At the ωB97M-V//r2SCAN+rVV10 level, the reaction O-H* + Si2H6 → O-SiH3* + SiH4 on methyl-functionalized amorphous SiO2 (model of SiOCH) with 2.8 Si-CH3/nm² and 1.4 OH/nm² (surface cell area 1.45 nm²) (remark: r2SCAN+rVV10 missed its lab check on barriers; one patch of a glass that a learned potential made; the slab may have a lower form) shows an activation barrier (from the adsorbed state) of 1.95 eV and a transition-state energy (relative to the separated reactants) of 1.47 eV.